First-principles data

DFT (r2SCAN) gives MgZnO2(Pmc21):Sb_Mg 12.5%, 2.6×10²¹ cm⁻³ (ordered alloy, periodic array of neutral dopants, at the undoped r2SCAN lattice, site symmetry m) (remark: not checked against measurements; the host is distorted throughout the cell; another form is close in energy, and other methods may prefer it) a mean linear lattice strain if the cell were freed of 0.847 %, a lattice strain along a if the cell were freed of 0.240 %, a lattice strain along b if the cell were freed of 0.018 %, a lattice strain along c if the cell were freed of 2.285 %, a linear lattice strain per dopant density of 3.20 Å³ and a calculated change in the band gap from the dopants' lattice strain alone of -0.105 eV.

DFT (r2SCAN) gives Zn2SnO4 (P4122) with Ce at 3.1×10²¹ cm⁻³ on 25% of Sn sites (periodic array of neutral dopants, at the undoped r2SCAN lattice) (remark: not checked against measurements) a mean linear lattice strain if the cell were freed of 0.832 %, a lattice strain along c if the cell were freed of 0.826 %, a lattice strain perpendicular to c if the cell were freed of 0.834 %, a linear lattice strain per dopant density of 2.69 Å³ and a calculated change in the band gap from the dopants' lattice strain alone of -0.103 eV.

r2SCAN+rVV10 gives 2H-MoSe2 (P63/mmc) with O on 1% of the Se sites (3.2×10²⁰ cm⁻³) (bulk layered crystal, periodic array of neutral dopants, at the undoped r2SCAN+rVV10 lattice) (remark: not checked against measurements) a mean linear lattice strain if the cell were freed of -0.091 %, a lattice strain along c if the cell were freed of 0.099 %, a lattice strain perpendicular to c if the cell were freed of -0.185 %, a linear lattice strain per dopant density of -2.80 Å³ and a calculated change in the band gap from the dopants' lattice strain alone of 0.008 eV.

DFT (r2SCAN) gives zinc-doped GaAlAs2 (P-4m2) containing 3.4×10²⁰ cm⁻³ of substitutional Zn_Al (3.12% of that sublattice) (ordered alloy, periodic array of neutral dopants, at the undoped r2SCAN lattice) (remark: not checked against measurements) a mean linear lattice strain if the cell were freed of -0.011 %, a lattice strain along c if the cell were freed of 0.013 %, a lattice strain perpendicular to c if the cell were freed of -0.023 %, a linear lattice strain per dopant density of -0.32 Å³ and a calculated change in the band gap from the dopants' lattice strain alone of 0.000 eV.

DFT (r2SCAN) gives carbon-doped InAlP2 (P-4m2) containing 6.8×10²⁰ cm⁻³ of substitutional C_Al (6.25% of that sublattice) (ordered alloy, periodic array of neutral dopants, at the undoped r2SCAN lattice, site symmetry m) (remark: not checked against measurements; another form is close in energy, and other methods may prefer it) a mean linear lattice strain if the cell were freed of -0.395 %, a lattice strain along c if the cell were freed of -0.375 %, a lattice strain perpendicular to c if the cell were freed of -0.405 %, a linear lattice strain per dopant density of -5.81 Å³ and a calculated change in the band gap from the dopants' lattice strain alone of -0.022 eV.

DFT (r2SCAN) gives heavily silicon-doped GaAlAs2 (P-4m2) with 6.25% arsenic-site substitution (1.4×10²¹ cm⁻³) (ordered alloy, periodic array of neutral dopants, at the undoped r2SCAN lattice) (remark: not checked against measurements) a mean linear lattice strain if the cell were freed of 0.010 %, a lattice strain along c if the cell were freed of 0.038 %, a lattice strain perpendicular to c if the cell were freed of -0.004 %, a linear lattice strain per dopant density of 0.08 Å³ and a calculated change in the band gap from the dopants' lattice strain alone of -0.002 eV.

DFT (r2SCAN) predicts that zirconium-doped GeO2 in the rutile (P42/mnm) structure (Zr on 2.08% of Ge sites, 7.5×10²⁰ Zr atoms per cm³) (periodic array of neutral dopants, at the undoped r2SCAN lattice) (remark: not checked against measurements) has a mean linear lattice strain if the cell were freed of 0.270 %, a lattice strain along c if the cell were freed of 0.318 %, a lattice strain perpendicular to c if the cell were freed of 0.247 %, a linear lattice strain per dopant density of 3.62 Å³ and a calculated change in the band gap from the dopants' lattice strain alone of -0.115 eV.

DFT (r2SCAN) gives rutile-phase GeO2 (space group P42/mnm) with 4.17% of the Ge atoms replaced by Mo (1.5×10²¹ cm⁻³) (periodic array of neutral dopants, at the undoped r2SCAN lattice) (remark: not checked against measurements) a mean linear lattice strain if the cell were freed of 0.344 %, a lattice strain along c if the cell were freed of 0.519 %, a lattice strain perpendicular to c if the cell were freed of 0.257 %, a linear lattice strain per dopant density of 2.31 Å³ and a calculated change in the band gap from the dopants' lattice strain alone of -0.155 eV.

r2SCAN+rVV10 gives 2H-MoTe2 (P63/mmc) with Br on 2.08% of the Te sites (5.4×10²⁰ cm⁻³) (bulk layered crystal, periodic array of neutral dopants, at the undoped r2SCAN+rVV10 lattice, site symmetry m) (remark: not checked against measurements; another form is close in energy, and other methods may prefer it) a mean linear lattice strain if the cell were freed of -0.016 %, a lattice strain along c if the cell were freed of -0.096 %, a lattice strain perpendicular to c if the cell were freed of 0.024 %, a linear lattice strain per dopant density of -0.30 Å³ and a calculated change in the band gap from the dopants' lattice strain alone of -0.006 eV.

r2SCAN+rVV10 gives 2H-stacked MoS2 (P63/mmc) in which oxygen substitutes for 2.08% of the sulfur atoms (impurity density 7.7×10²⁰ cm⁻³) (bulk layered crystal, periodic array of neutral dopants, at the undoped r2SCAN+rVV10 lattice) (remark: not checked against measurements) a mean linear lattice strain if the cell were freed of -0.165 %, a lattice strain along c if the cell were freed of 0.075 %, a lattice strain perpendicular to c if the cell were freed of -0.285 %, a linear lattice strain per dopant density of -2.15 Å³ and a calculated change in the band gap from the dopants' lattice strain alone of 0.009 eV.

DFT (r2SCAN) predicts that bismuth-doped GaSb (F-43m) with a dopant concentration of 5.5×10²⁰ atoms/cm³ (3.12% of the antimony replaced) (periodic array of neutral dopants, at the undoped r2SCAN+rVV10 lattice) has a mean linear lattice strain if the cell were freed of 0.103 % and a linear lattice strain per dopant density of 1.87 Å³.

DFT (r2SCAN) predicts that InGaZnO4:Ce (R3m, 11.1% substitution on the Zn site, [Ce] = 1.4×10²¹ cm⁻³) (crystal with Ga and Zn in separate layers, periodic array of neutral dopants, at the undoped r2SCAN lattice) (remark: not checked against measurements) has a mean linear lattice strain if the cell were freed of 0.841 %, a lattice strain along c if the cell were freed of 1.580 %, a lattice strain perpendicular to c if the cell were freed of 0.471 %, a linear lattice strain per dopant density of 6.17 Å³ and a calculated change in the band gap from the dopants' lattice strain alone of -0.116 eV.

DFT (r2SCAN) predicts that Zn2SnO4 (P4122) with Ti on 12.5% of the Sn sites (1.5×10²¹ cm⁻³) (periodic array of neutral dopants, at the undoped r2SCAN lattice) (remark: not checked against measurements) has a mean linear lattice strain if the cell were freed of -0.268 %, a lattice strain along c if the cell were freed of -0.311 %, a lattice strain perpendicular to c if the cell were freed of -0.246 %, a linear lattice strain per dopant density of -1.74 Å³ and a calculated change in the band gap from the dopants' lattice strain alone of 0.035 eV.

DFT (r2SCAN) gives lead-doped InSb (F-43m) with a dopant concentration of 4.5×10²⁰ atoms/cm³ (3.12% of the indium replaced) (periodic array of neutral dopants, at the undoped r2SCAN+rVV10 lattice) (remark: not checked against measurements) a mean linear lattice strain if the cell were freed of 0.225 %, a linear lattice strain per dopant density of 4.98 Å³ and a calculated change in the band gap from the dopants' lattice strain alone of -0.041 eV.

DFT (r2SCAN) predicts that anatase TiO2 (I41/amd) with W on 6.25% of the Ti sites (1.8×10²¹ cm⁻³) (periodic array of neutral dopants, at the undoped r2SCAN lattice) (remark: not checked against measurements) has a mean linear lattice strain if the cell were freed of 0.242 %, a lattice strain along c if the cell were freed of -0.528 %, a lattice strain perpendicular to c if the cell were freed of 0.627 %, a linear lattice strain per dopant density of 1.32 Å³ and a calculated change in the band gap from the dopants' lattice strain alone of -0.055 eV.

DFT (r2SCAN) predicts that Ge (Fd-3m) with Ti on 1.56% of the Ge sites (6.8×10²⁰ cm⁻³) (periodic array of neutral dopants, at the undoped r2SCAN lattice) has a mean linear lattice strain if the cell were freed of 0.166 % and a linear lattice strain per dopant density of 2.43 Å³.